ordered NbAs₀.₂₅P₀.₇₅ [C2]
functional: PBEsol
density of states within about 0.4 eV of the Fermi level: 0.256 states/eV per atom
energy of mixing from NbAs and NbP in the I41md structure: 10.92 meV/atom
shear modulus (Hill average): 112.6 GPa
Young's modulus (Hill average): 283.9 GPa
highest zone-centre vibration of the computed cell: 406.5 cm⁻¹
Poisson's ratio (Hill average): 0.260

ferroelectric lithium metatantalate
functional: MACE-MPA-0 (machine-learned potential)
formation energy: -2.9 eV/atom
observed: formation enthalpy = -1419.2 kJ/mol (hexagonal, 298 K)